We ran scalar-relativistic r2SCAN on the P + Re system (two neutral atoms in free space) (minimum-energy electronic state among those found) and found that its highest occupied orbital energy (0.6 Å apart) is -4.57 eV, its highest occupied orbital energy (0.7 Å apart) is -4.39 eV, its highest occupied orbital energy (0.8 Å apart) is -4.24 eV, its highest occupied orbital energy (0.9 Å apart) is -4.51 eV, its highest occupied orbital energy (1 Å apart) is -4.57 eV and its highest occupied orbital energy (1.1 Å apart) is -4.53 eV.
We ran scalar-relativistic r2SCAN on the F + Rb system (two neutral atoms in free space) (minimum-energy electronic state among those found) and found that its highest occupied orbital energy (1.6 Å apart) is -4.77 eV and its highest occupied orbital energy (1.8 Å apart) is -5.33 eV.
When the Ge + Ba system (two neutral atoms in free space) (minimum-energy electronic state among those found) is calculated with scalar-relativistic r2SCAN, the highest occupied orbital energy (2.2 Å apart) is -3.06 eV, the highest occupied orbital energy (2.4 Å apart) is -2.96 eV and the highest occupied orbital energy (2.6 Å apart) is -2.69 eV.
We ran scalar-relativistic r2SCAN on the Y + Rh system (two neutral atoms in free space) (minimum-energy electronic state among those found) and found that its highest occupied orbital energy (0.3 Å apart) is -3.17 eV, its highest occupied orbital energy (0.35 Å apart) is -2.81 eV, its highest occupied orbital energy (0.4 Å apart) is -1.75 eV, its highest occupied orbital energy (0.45 Å apart) is -3.11 eV, its highest occupied orbital energy (0.5 Å apart) is -3.06 eV and its highest occupied orbital energy (0.6 Å apart) is -2.61 eV.
When the N + Mo system (two neutral atoms in free space) (minimum-energy electronic state among those found) is calculated with scalar-relativistic r2SCAN, the highest occupied orbital energy (1 Å apart) is -3.48 eV, the highest occupied orbital energy (1.1 Å apart) is -3.77 eV, the highest occupied orbital energy (1.2 Å apart) is -4.07 eV, the highest occupied orbital energy (1.3 Å apart) is -4.37 eV, the highest occupied orbital energy (1.4 Å apart) is -4.64 eV and the highest occupied orbital energy (1.5 Å apart) is -4.88 eV.
We ran scalar-relativistic r2SCAN on the Pd + Ba system (two neutral atoms in free space) (minimum-energy electronic state among those found) and found that its highest occupied orbital energy (0.8 Å apart) is -2.76 eV, its highest occupied orbital energy (0.9 Å apart) is -2.77 eV, its highest occupied orbital energy (1 Å apart) is -3.19 eV, its highest occupied orbital energy (1.1 Å apart) is -3.26 eV, its highest occupied orbital energy (1.2 Å apart) is -3.19 eV and its highest occupied orbital energy (1.3 Å apart) is -3.11 eV.
We ran scalar-relativistic r2SCAN on the Cl + Sr system (two neutral atoms in free space) (minimum-energy electronic state among those found) and found that its highest occupied orbital energy (0.2 Å apart) is -2.83 eV, its highest occupied orbital energy (0.25 Å apart) is -2.88 eV, its highest occupied orbital energy (0.3 Å apart) is -2.72 eV, its highest occupied orbital energy (0.35 Å apart) is -2.60 eV, its highest occupied orbital energy (0.4 Å apart) is -2.56 eV and its highest occupied orbital energy (0.45 Å apart) is -4.68 eV.
When the Zr + I system (two neutral atoms in free space) (minimum-energy electronic state among those found) is calculated with scalar-relativistic r2SCAN, the highest occupied orbital energy (0.8 Å apart) is -3.22 eV, the highest occupied orbital energy (0.9 Å apart) is -3.23 eV, the highest occupied orbital energy (1 Å apart) is -3.26 eV, the highest occupied orbital energy (1.1 Å apart) is -3.37 eV, the highest occupied orbital energy (1.2 Å apart) is -3.50 eV and the highest occupied orbital energy (1.3 Å apart) is -3.57 eV.
We ran scalar-relativistic r2SCAN on the Na + Br system (two neutral atoms in free space) (minimum-energy electronic state among those found) and found that its highest occupied orbital energy (1.1 Å apart) is -4.55 eV, its highest occupied orbital energy (1.2 Å apart) is -4.52 eV, its highest occupied orbital energy (1.3 Å apart) is -4.56 eV, its highest occupied orbital energy (1.4 Å apart) is -4.65 eV, its highest occupied orbital energy (1.5 Å apart) is -4.84 eV and its highest occupied orbital energy (1.6 Å apart) is -5.12 eV.
When the V + Ir system (two neutral atoms in free space) (minimum-energy electronic state among those found) is calculated with scalar-relativistic r2SCAN, the highest occupied orbital energy (0.3 Å apart) is -4.51 eV, the highest occupied orbital energy (0.35 Å apart) is -4.95 eV, the highest occupied orbital energy (0.4 Å apart) is -4.71 eV, the highest occupied orbital energy (0.45 Å apart) is -3.25 eV, the highest occupied orbital energy (0.5 Å apart) is -3.40 eV and the highest occupied orbital energy (0.6 Å apart) is -2.82 eV.
We ran scalar-relativistic r2SCAN on an isolated pair of neutral Lu and Hf atoms (lowest electronic state found) and found that its highest occupied orbital energy (0.4 Å apart) is -2.64 eV, its highest occupied orbital energy (0.45 Å apart) is -2.66 eV, its highest occupied orbital energy (0.5 Å apart) is -4.24 eV, its highest occupied orbital energy (0.6 Å apart) is -5.32 eV, its highest occupied orbital energy (0.7 Å apart) is -5.02 eV and its highest occupied orbital energy (0.8 Å apart) is -5.21 eV.
When the Mo + Sb system (two neutral atoms in free space) (minimum-energy electronic state among those found) is calculated with scalar-relativistic r2SCAN, the highest occupied orbital energy (0.35 Å apart) is -5.08 eV, the highest occupied orbital energy (0.4 Å apart) is -3.94 eV, the highest occupied orbital energy (0.45 Å apart) is -4.03 eV, the highest occupied orbital energy (0.5 Å apart) is -5.15 eV, the highest occupied orbital energy (0.6 Å apart) is -3.87 eV and the highest occupied orbital energy (0.7 Å apart) is -3.98 eV.